Within r2SCAN+U+rVV10, CdFeCl4 (P-42c) is found to have a bulk elastic modulus of 16 GPa.
Within r²SCAN, the neutral O vacancy (V(O)) in LaGaTeO6 (P-31c) is found to have a vacancy-induced change in total magnetic moment of 0.00 Bohr magnetons.
Within r2SCAN+rVV10, KNa2GdI6 (C2) is found to have a formation enthalpy of -1.6 eV/atom.
the (001) Tl2ZrTe3 surface (P21/m) was studied in the study of adsorption in HSE06+D4 (starting from r2SCAN+rVV10's structures) (remark: at this coverage), where its H adsorption energy (HSE06+D4) equals 1.05 eV.
Within r²SCAN, MgPdTe (F-43m) is found to have a bulk elastic modulus of 83 GPa.
SrCuO2(O2) (P-1) was studied in r2SCAN+U+rVV10, where its elongation of the equilibrium crystal habit equals 1.27, its flatness of the Wulff polyhedron equals 1.34, its fraction of the Wulff shape covered by the predominant {hkl} family equals 32 %, its Wulff-shape surface energy Σγ_hkl A_hkl/ΣA_hkl equals 0.59 J/m2, its 5 nm particle formation energy equals -1.254 eV/atom and its sphericity (Wulff construction) equals 0.83.
Within AMSET in r2SCAN with spin-orbit coupling, Ag2CdSiS4 (I-42m) (temperature: 300, carriers: electrons, doping: 19) is found to have an n-type carrier mobility at 300 K computed with AMSET of 151 cm² V⁻¹ s⁻¹, an AMSET thermopower at n = 10¹⁹ cm⁻³ and T = 300 K of -135 μV/K and an n-type PF_max at 300 K calculated with AMSET of 5.2 μW/(cm K²).
CsYbS2 (P63/mmc) was studied in r2SCAN+rVV10, where its modulus of rigidity (G) equals 26 GPa and its Young's modulus equals 66 GPa.
Within evGW0 from r2SCAN, InAlP2 (P-4m2) is found to have an E_g^dir (evGW₀) of 2.70 eV. As measured, Al0.5In0.5P (alloy, F-43m) has a smallest direct gap of 2.61 eV (film, 6e+17 carriers per cm³, p-type cladding layer in laser structure, photoreflectance).
Li24PbMn3Cl32 (I4/mmm) was studied in r2SCAN+U, where its V/N equals 19 Å^3/atom.
Within r²SCAN, C36 MgNi2 is found to have a bulk elastic modulus of 137 GPa.
YMoC2 (Pnma) was studied in r²SCAN, where its bulk elastic modulus equals 205 GPa.